Fe2PtNi3 in P4/mmm, no. 123 / PBEsol / net spin moment: 1.22 μ_B/atom